The (110) surface of GaVO4 (Cmcm) (on: cation) was studied in r²SCAN+U (remark: with the H2O and NH3 split), where its adsorption energy difference (H2O minus NH3) at a metal or metalloid cation site equals -0.22 eV.

Zn5I2O12 (Pn-3) was studied in DFT-r2SCAN, where its mass per unit volume equals 6.05 g/cm3, its energy above the convex hull of competing phases equals 41 meV atom⁻¹ and its cohesive energy Ec equals 3.28 eV/atom.

Within DFT-r2SCAN, La23PdO24(O2)12 (Pm) is found to have a formation energy of -3.0 eV/atom.

Within r²SCAN+rVV10, LiInSe (R-3m) is found to have a net spin moment of 0.0 μ_B/atom.

Within DFT-r2SCAN, GdNi4Al (Cmmm) is found to have a largest atomic magnetic moment of 7.04 Bohr magnetons, a magnetization of 0.99 T, an abs((N_↑ − N_↓)/(N_↑ + N_↓)) at EF of 22 % and an energetic preference for ferromagnetism over the lowest-lying alternative ordering of 6 meV per magnetic atom.

Within DFT-r2SCAN, the (10-10) surface of Zr30BeIn4CBi18 (P31m) is found to have a workfunction of 4.0 eV.

SiAsSe (P21/c) was studied in r²SCAN+rVV10, where its bulk elastic modulus equals 29 GPa.

Within r²SCANh, Cs3NaCu2Te2S (Cmcm) is found to have a theoretical lowest direct bandgap of 2.48 eV, a mass per unit volume of 3.60 g/cm3 and an energy above the convex hull of competing phases of 126 meV atom⁻¹.

Within r²SCAN+rVV10, the (10-14) surface of Sr3AgAsTe2 (P63/mmc) is found to have a surface formation energy of 0.8 J m⁻².

HfGeAs (P4/nmm) was studied in DFT-r2SCAN, where its formation energy equals -0.7 eV/atom.

HfV26N27 (P-6m2) was studied in DFT-r2SCAN, where its formation energy equals -1.3 eV/atom.

Mg16Cd7SnSe8S16 (Pm) was studied in HSEsol, where its average volume per atom equals 24 Å³/atom.

Within DFT-r2SCAN, NaCaSb (F-43m) is found to have an average volume per atom of 33 Å³/atom.

PdTi39N40 (I4/m) was studied in DFT-r2SCAN, where its net spin moment equals 0.0 μ_B/atom.

Within r²SCAN+rVV10, BaAl2As2 (P21/c) is found to have an effective static dielectric constant seen by a point charge of 17.1.

Within DFT-r2SCAN, Nb3Mo7 (C2/m) is found to have a net spin moment of 0.0 μ_B/atom.

Within DFT-r2SCAN, Na3Mg2Zr8Cd3N4 (P-6m2) is found to have a net spin moment of 0.0 μ_B/atom.

CaPdAs (Pnma) was studied in r²SCAN+rVV10, where its average volume per atom equals 19 Å³/atom.

The (221) surface of Hf2TiGe2 (P4/mbm) was studied in DFT-r2SCAN, where its workfunction equals 4.1 eV.

Within r²SCAN+rVV10, Ba2PdGeO6 (Fm-3m) is found to have an average volume per atom of 12 Å³/atom.

Within DFT-r2SCAN, MnSiN2 (Pna21) is found to have a theoretical lowest direct bandgap of 2.72 eV.

Within DFT-HSE06, Na2GaRhSe4 (P2/m) is found to have a theoretical band gap of 1.7 eV.

Within DFT-r2SCAN, the (001) surface of Al2GeO5 (Cc) (remark: may be polar) is found to have a surface formation energy of 1.7 J m⁻².

Within DFT-r2SCAN, WIr8Tl (Cmcm) is found to have a formation energy of -0.1 eV/atom.

Within PBE0, CaPbLaOF5 (P3m1) is found to have an average volume per atom of 16 Å³/atom.

The (001) surface of Ni7Pt2B8 (C2/m) (slab: large) was studied in the study of adsorption in BEEF-vdW (on RPBE's structures), where its standard deviation of the hydrogen adsorption energy over the BEEF-vdW ensemble equals 0.09 eV, its standard deviation of the sulfur adsorption energy over the BEEF-vdW ensemble equals 0.15 eV and its BEEF-vdW ensemble standard deviation of E_ads(H) − E_ads(S) equals 0.08 eV.

Within r²SCAN+rVV10, In2Ga3Sb3As2 (Imm2) is found to have an average volume per atom of 28 Å³/atom.

Within DFT-r2SCAN, V13In2 (P4/mmm) is found to have an average volume per atom of 15 Å³/atom.

Within DFT-r2SCAN, Nb2O5 (P21/c) is found to have a mean surface energy of the equilibrium morphology of 0.72 J m⁻², an area fraction of the dominant facet family in the Wulff shape of 56 %, a Wulff shape flatness of 1.01, an elongation of the equilibrium crystal habit of 1.36, a sphericity of the equilibrium crystal shape of 0.85 and an E_f of a 5 nm nanoparticle of -2.774 eV/atom.

Within DFT-r2SCAN, the (211) surface of pyrochlore La2Ce2O7 is found to have a surface formation energy of 1.1 J m⁻².

perovskite ZnGeO3 (Pnma) was studied in r²SCANh, where its average volume per atom equals 9 Å³/atom.

Within DFT-r2SCAN, Na3Er4Pd24GaO32 (Im-3) is found to have a formation energy of -1.2 eV/atom.